Computed values

According to CCSD(T)//ωB97X-D3(BJ), the gas-phase dissociative ionization e⁻ + SrMe2 → SrMe + CH3⁺ + 2 e⁻ (remark: not checked against measurements) has a thermochemical threshold energy at 0 K of 11.77 eV.

According to B2GP-PLYP-D3(BJ)//ωB97X-D3(BJ), the gas-phase dissociative electron attachment e⁻ + EtCpH → C6H7 (SMILES [CH2]C1=CC=CC1) + CH3⁻ (parent molecule: 1-ethylcyclopentadiene) (remark: not checked against measurements; spin-contaminated) has a thermochemical threshold energy at 0 K of 2.98 eV.